{"formula": "Mg3Si2Zn", "sg": "Pn-3m, no. 224", "xc": "r²SCAN", "ρ [g/cm3]": 2.680, "average nearest-neighbor distance [Å]": 2.694, "unit-cell edge length a [Å]": 6.223, "average bond length from Mg to its 4 closest atoms [Å]": 2.694, "average bond length from Zn to its 4 closest atoms [Å]": 2.694}
{"formula": "Li9NSe3", "sg": "Pm-3m", "xc": "GGA-PBEsol", "ρ [g/cm3]": 2.867, "average nearest-neighbor distance [Å]": 2.257, "unit-cell edge length a [Å]": 5.662, "mean Se-site bond distance (CN = 10) [Å]": 2.645}